AgAu3Cs2Rb2S2Se2 in P1, triclinic
functional: r2SCAN
formation energy: -0.86 eV per atom